Simulation summary

[r2SCAN] tantalum nickel telluride (TaNi₅Te₂) in I4/mmm, (001) surface plane, treated as non-magnetic: electron work function = 4.13 eV
[r2SCAN] Re-Os-Ir compound ReOs₃Ir₃ in Pbcm, (001) surface plane: electron work function = 5.47 eV
[r2SCAN] Ni2TiIn in Fm-3m, (331) surface, no spin: electron work function = 4.04 eV
[r2SCAN] scandium aluminum germanide (ScAl₂Ge) in I4/mmm, (101) surface plane: electron work function = 4.36 eV
[PBEsol] Sc-Ti-Al compound ScTi₂Al₃ in Cmmm, (131) surface plane: electron work function = 4.18 eV
[r2SCAN] Ti₂Ta₂C₂Sb in P6₃/mmc, (0001) surface plane: electron work function = 5.22 eV
[r2SCAN] cobalt nickel silicide (CoNi₇Si₈) in P1̄, (1̄11) surface plane, treated as non-magnetic: electron work function = 4.67 eV
[r2SCAN] Mg-Ni-Ga compound Mg₂Ni₃Ga in R3̄m, (202̄5) surface plane, treated as non-magnetic: electron work function = 3.93 eV
[r2SCAN] iridium silicide (Ir₅Si₄) in P2₁/m, (010) surface plane: electron work function = 4.94 eV
[r2SCAN] Li-Pd-Sn compound LiPd₂Sn in Fm3̄m, (221) surface plane: electron work function = 3.90 eV
[r2SCAN] V3Re2Os2Al in I4/mmm, (100) surface: electron work function = 4.94 eV
[r2SCAN] Sc2GeN in P63/mmc, (21-30) surface: electron work function = 2.90 eV